{"formula": "cubic In3AlAs4", "sg": "P-43m", "case": "substitutional W on the Al site (W_{Al}), ordered alloy, under the most favorable growth conditions for the defect, Δμ_W = 0 eV and Δμ_Al = -1.03 eV relative to the elemental phases", "xc": "r²SCAN+rVV10 with HSE06 band edges", "remark": "not checked against measurements", "formation energy (charge +2, Fermi level at VBM) [eV]": 1.72, "formation energy (charge +1, Fermi level at VBM) [eV]": 1.74, "formation energy (E_F = E_g/2) [eV]": 2.26}
{"formula": "interstitial N2 molecule in amorphous In-Ga-Zn oxide (In:Ga:Zn = 3:2:1)", "case": "defect charge 0, in molecular form as N2, without metal–nitrogen bonding", "xc": "r2SCAN meta-GGA", "remark": "a learned potential made the glass", "bond length d(N-N) [Å]": 1.097, "highest harmonic LVM wavenumber of the defect in a rigid host [cm⁻¹]": 2349, "average Bader charge of those N atoms [e]": -0.07}
{"formula": "the gas-phase abstraction RhCl(CO)2 + CH3 → Rh(CO)2 + CH3Cl", "xc": "transition-state theory with Eckart tunneling on CCSD(T)//ωB97X-D3(BJ)", "remark": "not checked against measurements; the pair may be trapped as a complex; its basis overbinds saddles with such heavy atoms, so the barrier is probably too low", "log₁₀ of the second-order rate constant (cm³ molecule⁻¹ s⁻¹) in the infinite-pressure limit at 100 °C": -18.5, "log₁₀ of the second-order rate constant (cm³ molecule⁻¹ s⁻¹) in the infinite-pressure limit at 200 °C": -17.5, "log₁₀ of the second-order rate constant (cm³ molecule⁻¹ s⁻¹) in the infinite-pressure limit at 300 °C": -16.7, "log₁₀ of the second-order rate constant (cm³ molecule⁻¹ s⁻¹) in the infinite-pressure limit at 400 °C": -16.2}
{"formula": "amorphous Si3N4 with 4.3 F and 4.3 NH per nm²", "case": "reaction aniline → NHPh* + H* (by N-H scission, opening one of the surface's Si-N bonds), 1.16 nm² cell", "xc": "rev-vdW-DF2//r²SCAN+rVV10", "remark": "not checked against measurements; its edge-sharing tetrahedra may be unusually reactive; one patch of a glass that a learned potential made; the slab has a lower form", "reaction energy with the products still adsorbed, referenced to the separated reactants [eV]": -1.10}
{"formula": "gas-phase silylation reaction Zn(C2H5)2 + Si2H6 → Zn(C2H5)(SiH3) + SiH3CH2CH3", "xc": "r²SCAN-D4//ωB97X-D3(BJ)", "remark": "not checked against measurements", "activation enthalpy at 298 K relative to the separated reactants on the singlet surface [kJ mol⁻¹]": 112.9}
{"formula": "amorphous SiO2 with 4.1 OH per nm², carrying the product of O-H* + MoO2Br2 → O-MoO2Br* + HBr", "case": "H2 adsorbed, 1.45 nm² periodic slab model", "xc": "transition-state theory on r²SCAN+rVV10", "remark": "not checked against measurements; one patch of a glass that a learned potential made; the slab has a lower form", "Arrhenius E_des for intact molecular desorption at 250 °C [eV]": 0.04, "log10(A_des / s⁻¹) for molecular desorption at 250 °C": 13.0, "150 °C rate constant for desorption as the intact molecule, as log10(k/s⁻¹)": 12.6, "250 °C rate constant for desorption as the intact molecule, as log10(k/s⁻¹)": 12.7, "350 °C rate constant for desorption as the intact molecule, as log10(k/s⁻¹)": 12.7, "450 °C rate constant for desorption as the intact molecule, as log10(k/s⁻¹)": 12.7}
{"formula": "tetragonal LaOs2Si2", "sg": "I4/mmm", "xc": "RPBE", "remark": "not checked against measurements", "electron-phonon coupling constant λ": 0.274, "a-axis transport EPC constant": 0.290, "transport electron-phonon coupling strength λ_tr for current along c": 0.306, "logarithmically averaged phonon energy ħω_log [meV]": 16.3}
{"formula": "the reaction 7/3 IrAl(s) + IrCl(CO)3(g) → Al2O3(s) + 10/3 Ir(s) + 3 C(s) + 1/6 [AlCl3]2(g)", "xc": "rev-vdW-DF2", "remark": "this method missed its lab check, putting depositions too far uphill", "electronic contribution to the reaction energy [eV]": -9.03, "ΔG at 200 °C with each gas at 1 bar [eV]": -7.57, "ΔG at 300 °C with each gas at 1 bar [eV]": -7.28, "ΔG at 400 °C with each gas at 1 bar [eV]": -6.99}
{"formula": "the gas-phase dissociative electron attachment e⁻ + Rh(acac)(C4H6) → Rh(acac)⁻ + 1,3-C4H6", "case": "acac: acetylacetonato, ligand: butadiene", "xc": "PBE0-D3(BJ)//ωB97X-D3(BJ)", "remark": "not checked against measurements; a ground state's spin is unsure", "thermodynamic threshold energy at 0 K [eV]": 2.48}
{"formula": "H2 adspecies on the Al termination of Al3Ta(110)", "xc": "optB88-vdW//rev-vdW-DF2", "remark": "the same calculation in rev-vdW-DF2 missed its lab check", "E_ads (negative if bound) [eV]": -0.07}
{"formula": "cubic C", "sg": "Fd-3m", "case": "(111)[11-2] shear superimposed on a constant hydrostatic tensile stress of 2 GPa, other stress components relaxed, stress and strain relative to the hydrostatic state", "xc": "r2SCAN meta-GGA", "strain along the plane normal under 1.4% shear [%]": 0.0, "strain along the plane normal under 3.5% shear [%]": 0.1, "strain along the plane normal under 7% shear [%]": 0.2, "strain along the plane normal under 10.5% shear [%]": 0.5, "strain along the plane normal under 14% shear [%]": 0.8, "strain along the plane normal under 17.5% shear [%]": 1.1}
{"formula": "MoSi2", "case": "(2 1 -1) surface, C11b structure, unreconstructed, vicinal to (110), third lowest-energy edge termination in PBEsol at midway chemical potentials, whose least coordinated atom is Mo with 5 neighbours, with 1 fewer Si atom per period than the crystal and its terraces would have", "xc": "r²SCAN+rVV10 on rescaled PBEsol geometries", "remark": "not checked against measurements", "work function Φ [eV]": 3.72}
{"formula": "ClF3 adsorbed on H-terminated 4H-SiC(0001), with one H on each top Si atom", "case": "coverage 1.02 per nm², reacted: split into FCl (unbound) and 2 × F (on Si), 2 Cl-F bonds opened", "xc": "ωB97M-V//r²SCAN+rVV10", "remark": "not checked against measurements; other products may be lower", "adsorption energy of the reacted state relative to the gas-phase molecule (negative if exothermic) [eV]": -7.18}
{"formula": "electron-impact fragmentation of CHF2CN gas into the cation CF2CN⁺ and the atomic anion H⁻", "case": "parent molecule: difluoroacetonitrile", "xc": "ωB97M-V//ωB97X-D3(BJ)", "remark": "not checked against measurements", "thermodynamic threshold energy at 0 K [eV]": 12.74}
{"formula": "the gas-phase dissociative electron attachment e⁻ + CHF2CN → CF2CN⁻ + H", "case": "parent molecule: difluoroacetonitrile", "xc": "PBE0-D3(BJ)//ωB97X-D3(BJ)", "remark": "not checked against measurements", "thermodynamic threshold energy at 0 K [eV]": 2.09}
{"formula": "elementary step CH2CHO* + O* → CH2CO* + OH* on Ru(0001)", "xc": "harmonic transition-state theory on RPBE//rev-vdW-DF2", "log10 k_fwd (s⁻¹ per site, unit coverages) at 200 °C": 0.3, "log10 k_fwd (s⁻¹ per site, unit coverages) at 300 °C": 2.6, "log10 k_fwd (s⁻¹ per site, unit coverages) at 400 °C": 4.2, "base-10 logarithm of the per-site reverse rate constant in s⁻¹ at 300 °C and unit coverages": 4.8}
{"formula": "an extra In atom in amorphous SiOCN with 11% H", "case": "charge 0, mean over cells' lowest sites", "xc": "r²SCAN+rVV10 on r²SCAN geometries", "remark": "not checked against measurements; the glass is a bond-switching model", "solution energy with respect to elemental bulk In [eV]": 1.42, "formation energy with μ_In set to the energy of an isolated In atom [eV]": -1.23}
{"formula": "c-Si", "case": "pair made of a substitutional Pt impurity and F in an interstitial position (Pt_{Si}–F_{i}), charge 0, spin 1/2, about Cs symmetry, nucleus: Pt with 4 Si at 2.25 to 2.35 Å, part of the defect and with the most spin", "xc": "PBEsol on HSE06 geometries", "remark": "transition-metal guests' couplings missed their lab check; not a gapped ground state in this method; sensitive to the k-mesh; the orbital term is left out, and may be large", "¹⁹⁵Pt dipolar hyperfine constant A_dip (A_∥ = A_iso + 2A_dip) [MHz]": 157}
{"formula": "oxygen–hafnium neutral-atom pair in isolation", "case": "classical trajectories on the repulsive branch of the lowest potential curve found, at the stated c.m. energy", "xc": "scalar-relativistic MP2", "remark": "not checked against measurements", "diffusion cross section at 100 eV [Å²]": 2.68, "diffusion cross section at 300 eV [Å²]": 1.70, "diffusion cross section at 1000 eV [Å²]": 0.898, "diffusion cross section at 3000 eV [Å²]": 0.438}
{"formula": "Cl substituting for Ni at the Σ7 (321)[-111] symmetric tilt grain boundary in CsCl-type NiAl", "case": "solute replacing Ni at 0.2 Å from the GB plane, coverage of 1 atom per 0.92 nm²", "xc": "r2SCAN meta-GGA", "remark": "not checked against measurements; the solute relaxes over 1 Å off that site", "bulk-to-segregation-site energy difference for the solute, substitutional in bulk NiAl as reference (negative = exothermic segregation) [eV]": -1.59}
{"formula": "H12Si108 model of a-Si:H with 10% H", "case": "reaction Si-Si + H2 → Si-H + H-Si of one molecule with one Si-Si bond, attack on Si bonded to 4 Si at one representative 2.33 Å bond, displacing Si bonded to 4 Si at 89°, 111° and 134° to the breaking bond", "xc": "r²SCAN+rVV10", "remark": "barely checked against measurements; a learned potential made the glass; other bonds change too; some cells of the glass have a lower form; probably about 0.2 eV too low, to judge by coupled cluster on molecules", "transition state energy E_TS (referenced to the free gas and pristine glass) [eV]": 1.76}
{"formula": "bare (110)-oriented tantalum surface", "case": "ordered monolayer of the thiol C10H5F17S (R-SH → RS* + ½ H2, R = 1H,1H,2H,2H-perfluorodecyl), coverage 3.26 molecules nm⁻², 1 per surface cell", "xc": "r²SCAN+rVV10 on rev-vdW-DF2 geometries", "remark": "not checked against measurements", "grafting energy per molecule from the vapour onto the ungrafted surface (favourable when negative) [eV]": -4.08, "WF of the uncoated surface [eV]": 4.99}
{"formula": "ML SnSe (structure type: SnS)", "case": "in a form with no polar shift, on the polar form's lattice", "xc": "DFT-LDA", "remark": "not checked against measurements; it has no polar well", "energy relative to the polar phase [meV per 4-atom cell]": 0.00}
{"formula": "single Ir adatom on the Ir_0.75In_0.25 surface alloy on Ir(111) (alloyed in the top layer only)", "xc": "transition-state theory on RPBE with r²SCAN+rVV10's prefactor", "remark": "not checked against measurements; the added element's arrangement is assumed", "per-path rate constant for hopping in the lowest-barrier direction at 25 °C [s⁻¹]": 0.00059, "per-path rate constant for hopping in the lowest-barrier direction at 100 °C [s⁻¹]": 0.70, "per-path rate constant for hopping in the lowest-barrier direction at 250 °C [s⁻¹]": 2300, "per-path rate constant for hopping in the lowest-barrier direction at 400 °C [s⁻¹]": 200000}
{"formula": "an extra Cl atom in amorphous WN", "case": "in one cell, at the most stable site, with nearby atoms W 2.43, W 2.58, N 2.79 Å away", "xc": "r2SCAN meta-GGA", "remark": "a most stable site has a host atom moved to another place, and a lower one may have been missed; a learned potential made the glass", "wavenumber of the lowest of three localised chlorine modes in a rigid host [cm⁻¹]": 198, "middle of the three Cl normal-mode frequencies in a rigid host [cm⁻¹]": 232, "Cl vibrational frequency (frozen host, highest of three modes) [cm⁻¹]": 312}
{"formula": "tetragonal GeSi3", "sg": "P-4m2", "case": "substitutional Co on the Si site (Co_{Si}), ordered alloy, 1c site with 4 Si nearest neighbors at an average distance of 2.36 Å", "xc": "DD-RSH-CAM", "shortest Co–Si separation, defect charge -2 [Å]": 2.39, "displacement of Co from the lattice site in charge state -2 [Å]": 0.00}
{"formula": "substitutional Si on the Ru site at the Σ7(321)[-111] symmetric tilt grain boundary in CsCl-type RuAl", "case": "with 1.0 solute atoms per square nanometre", "xc": "r2SCAN meta-GGA", "minimum Si–Ru separation [Å]": 2.51, "minimum Si–Al separation [Å]": 2.52, "Bader charge q_B of the Si impurity [e]": -0.88, "GB expansion along the plane normal, referenced to the clean GB [Å]": 0.01}
{"formula": "an O vacancy in amorphous In-Ga-Zn oxide (In:Ga:Zn = 2:3:1)", "case": "174-atom sample no. 7", "xc": "DD-PBE0 + transition-state theory with r²SCAN prefactors", "remark": "a learned potential made the glass; not checked against measurements; a lower path may be missing", "log10 of the defect diffusion coefficient in cm²/s for charge state +2 at 100 °C": -24.6, "log10 of the defect diffusion coefficient in cm²/s for charge state +2 at 200 °C": -19.6, "log10 of the defect diffusion coefficient in cm²/s for charge state +2 at 300 °C": -16.3, "log10 of the defect diffusion coefficient in cm²/s for charge state +2 at 400 °C": -13.9}
{"formula": "aqueous equilibrium [Ce(H2PO4)(H2O)7]²⁺ + H2O ⇌ [Ce(HPO4)(H2O)8]⁺ + H⁺", "case": "ligand, in any protonation state: phosphate", "xc": "ωB97M-V/SMD//B3LYP-D4 with 12 explicit outer waters", "remark": "this method missed its lab check; the method's mean absolute error on like measurements is 1.6 log units", "ionisation constant pKa at 25 °C": 2.2, "standard molar Gibbs energy of reaction at 25 °C [kJ mol⁻¹]": 12.4}
{"formula": "Cl-doped SnO2 (P42/mnm, 1.04% of O sites substituted, 5.7×10²⁰ cm⁻³)", "case": "periodic impurities in the neutral charge state, lattice vectors from r2SCAN before doping, defect point group C_2v, SOC off", "xc": "LAK on r²SCAN geometries", "remark": "not checked against measurements; another form is close in energy, and other methods may prefer it", "host-core-aligned shift of the valence band maximum (VBM) with doping [eV]": -0.015, "fraction of spectral weight preserved at the valence band edge [%]": 97, "atom-projected weight of Cl at the valence band edge E_V [%]": 0.3, "shift of the conduction band minimum on doping, referenced to the host atomic cores [eV]": -0.013, "spectral weight P_Km(k) of the conduction band edge state [%]": 99, "Cl character of the CBM [%]": 0.5}
{"formula": "isolated slab with 5 metal-atom layers built from bulk antipolar Pbca Hf0.5Zr0.5O2 in the (011) orientation", "case": "orientation given in the axes of a 10.0 × 5.2 × 5.1 Å cell, Hf planes alternating with Zr planes, both faces clean", "xc": "r²SCAN+rVV10", "remark": "not checked against measurements; it may have no barrier to the lower form; only metastable", "mean nearest-neighbor cation–anion distance in cation layer 1 from the face with higher E_vac [Å]": 2.040, "mean nearest-neighbor cation–anion distance in cation layer 2 from the face with higher E_vac [Å]": 2.147, "mean nearest-neighbor cation–anion distance in cation layer 3 from the face with higher E_vac [Å]": 2.162, "mean nearest-neighbor cation–anion distance in cation layer 4 from the face with higher E_vac [Å]": 2.152, "mean nearest-neighbor cation–anion distance in cation layer 5 from the face with higher E_vac [Å]": 2.054}
{"formula": "isolated slab of 8 cation layers cleaved from bulk α-Al2O3 (corundum, R-3c) along the (01-12) plane", "case": "orientation given for a 4.8 × 4.8 × 13.0 Å bulk cell, each surface carrying 2 adsorbed HF per 24 Å²", "xc": "r²SCAN+rVV10", "remark": "not checked against measurements", "bulk-referenced out-of-plane strain between cation planes 1 and 2 (labeled from the surface, two-face average) [%]": 6.5, "bulk-referenced out-of-plane strain between cation planes 2 and 3 (labeled from the surface, two-face average) [%]": -1.4, "bulk-referenced out-of-plane strain between cation planes 3 and 4 (labeled from the surface, two-face average) [%]": 0.7, "bulk-referenced out-of-plane strain between cation planes 4 and 5 (labeled from the surface, two-face average) [%]": -0.1}